First-principles data

HSE06 predicts that Mg on Si's site next to interstitial H in 4H-SiC in P63mc (in its lowest form at each charge) (remark: not checked against measurements) has an Ω_rel at q = 0 of 9.8 Å3, a dE_f/dε for biaxial strain in the (001) plane, tension positive, q = 0 of -262 meV/%, a strain derivative of the defect formation energy for uniaxial stress along [100] (tensile strain positive), charge state 0, minimum over defect orientations of -136 meV/% and a strain derivative of the defect formation energy for uniaxial stress along [100] (tensile strain positive), charge state 0, maximum over defect orientations of -82 meV/%.

HSE06 gives a defect pair of a nitrogen-on-oxygen substitution and a zinc-on-tin substitution in rutile SnO2 in #136 (ground-state configuration in each charge state) (remark: not checked against measurements) a relaxation volume ΔV_rel of the +3 charge state, Fermi energy at the valence band edge of 8.6 Å3, a ΔV_rel (q = +3, EF = EC) of 35.0 Å3, a ∂E^f/∂ε_biax, (001) plane, tensile ε > 0, q = +3, EF = VBM of -141 meV/%, a dE_f/dε for uniaxial stress ∥ [100] (ε > 0 in tension, q = +3, EF = E_VBM, min. over orientations) of -47 meV/% and a max. dE_f/dε over orientations (uniaxial stress ∥ [100], tensile ε > 0, q = +3, EF = E_VBM) of -11 meV/%.

DD-r2SCAN predicts that Ga on Hf's site next to N on O's site in HfZrO4 in Pc (an ordered alloy, in its lowest form at each charge) (remark: not checked against measurements) has a relaxation volume ΔV_rel of the -2 charge state, Fermi energy at the valence band edge of 2.8 Å3, a ΔV_rel (q = -2, EF = EC) of -1.5 Å3, a ∂E^f/∂ε_biax, (001) plane, tensile ε > 0, q = -2, EF = VBM of -7 meV/% and a strain derivative of the defect formation energy under uniaxial tension along [100], charge state -2, Fermi level at the VBM of 39 meV/%.

DD-r2SCAN predicts that a defect pair of gallium on a lattice site and nitrogen on a lattice site in Ge (ground-state configuration in each charge state) has a relaxation volume ΔV_rel of the -1 charge state, Fermi energy at the valence band edge of -21.8 Å3, a ΔV_rel (q = -1, EF = EC) of -29.6 Å3, a ∂E^f/∂ε_biax, (001) plane, tensile ε > 0, q = -1, EF = VBM of 131 meV/%, a dE_f/dε for uniaxial stress ∥ [110] (ε > 0 in tension, q = -1, EF = E_VBM, min. over orientations) of 55 meV/% and a max. dE_f/dε over orientations (uniaxial stress ∥ [110], tensile ε > 0, q = -1, EF = E_VBM) of 73 meV/%.

r2SCAN predicts that Ge on Si's site next to N on O's site in α-quartz SiO2 in P3221 (in its lowest form at each charge) (remark: not checked against measurements) has a relaxation volume ΔV_rel of the +1 charge state, Fermi energy at the valence band edge of 4.4 Å3 and a ΔV_rel (q = +1, EF = EC) of 19.3 Å3.

DD-r2SCAN gives a defect pair of a magnesium-on-hafnium substitution and a scandium-on-hafnium substitution in polar orthorhombic HfO2 in #29 (ground-state configuration in each charge state) (remark: the pair may not be bound; not checked against measurements) a relaxation volume ΔV_rel of the -3 charge state, Fermi energy at the valence band edge of 4.5 Å3, a ΔV_rel (q = -3, EF = EC) of -1.0 Å3, a ∂E^f/∂ε_biax, (001) plane, tensile ε > 0, q = -3, EF = VBM of -52 meV/% and a strain derivative of the defect formation energy under uniaxial tension along [100], charge state -3, Fermi level at the VBM of 40 meV/%.

r2SCAN predicts that a defect pair of a carbon-on-nitrogen substitution and a carbon-on-nitrogen substitution in BN in #216 (ground-state configuration in each charge state) (remark: not checked against measurements) has an Ω_rel at q = 0 of 3.6 Å3, a lowest (most negative or least positive) strain derivative of the formation energy among defect orientations, (001) biaxial tension, q = 0 of -216 meV/%, a largest (most positive or least negative) strain derivative of the formation energy among defect orientations, (001) biaxial tension, q = 0 of 16 meV/%, a strain derivative of the defect formation energy for uniaxial stress along [110] (tensile strain positive), charge state 0, minimum over defect orientations of -109 meV/% and a strain derivative of the defect formation energy for uniaxial stress along [110] (tensile strain positive), charge state 0, maximum over defect orientations of 112 meV/%.

r2SCAN gives a defect pair of a beryllium-on-calcium substitution and a calcium vacancy defect in CaF2 in #225 (at the energy minimum of the migration path) (remark: an unsure charge correction; not checked against measurements) a relaxation volume ΔV_rel of the -2 charge state, Fermi energy at the valence band edge of 14.4 Å3 and a ΔV_rel (q = -2, EF = EC) of -7.1 Å3.

HSE06 predicts that a defect pair of a gallium-on-indium substitution and a molybdenum-on-indium substitution in bixbyite In2O3 (ground-state configuration in each charge state) (remark: an unsure charge correction; not checked against measurements) has a relaxation volume ΔV_rel of the +3 charge state, Fermi energy at the valence band edge of -5.8 Å3 and a ΔV_rel (q = +3, EF = EC) of 12.1 Å3.

r2SCAN predicts that nickel at an interstitial site in zinc blende ZnS in #216 (at the energy minimum of the migration path) (remark: not checked against measurements) has an Ω_rel at q = 0 of 7.0 Å3.

r2SCAN gives He trapped at a vacancy of Al in Ti2AlC in P63/mmc (He next to 3 Ti) (remark: rough, from a coarse k-mesh) a relaxation volume of -0.1 Å3.

HSE06 predicts that a defect pair of a strontium-on-lanthanum substitution and hydrogen at an interstitial site in hexagonal La2O3 (ground-state configuration in each charge state) (remark: not checked against measurements) has an Ω_rel at q = 0 of 6.0 Å3, a dE_f/dε for biaxial strain in the (001) plane, tension positive, q = 0 of -101 meV/%, a strain derivative of the defect formation energy for uniaxial stress along [100] (tensile strain positive), charge state 0, minimum over defect orientations of -44 meV/% and a strain derivative of the defect formation energy for uniaxial stress along [100] (tensile strain positive), charge state 0, maximum over defect orientations of 1 meV/%.